Calculated properties

## Mg4P6N12Te [P1], (1-11) surface plane
r2SCAN results
remark: may be polar
E_surf: 1.42 J/m2

## CuSe [P-3m1], start: r²SCAN
G0W0 from r²SCAN results
G0W0 electron lifetime at 2 eV: 5.6 fs
G0W0 electron inelastic scattering length at 2 eV: 1.1 nm
quasihole lifetime at 2 eV from one-shot GW: 2.3 fs
inelastic mean free path (IMFP) of 2 eV holes from G₀W₀: 0.3 nm
G0W0 electron inelastic scattering length at 5 eV: 1.9 nm

## O1-nickel dioxide
HSE06, on the structure from r²SCAN+rVV10 results
HSE06 electronic dielectric constant: 8.99

## WRuB4 [Pmma]
r2SCAN results
E_f: -0.36 eV per atom